| Compound | Space group | System | Theory | Shortest N-Ta distance [Å] | Shortest N-C distance [Å] | Distance of N from the nearest ideal Ta site [Å] |
|---|---|---|---|---|---|---|
| trigonal Ta2C | #164 | N interstitial, lowest-energy site, N coordinated by 6 Ta and 2 C | r2SCAN | 2.16 | 2.61 | 2.17 |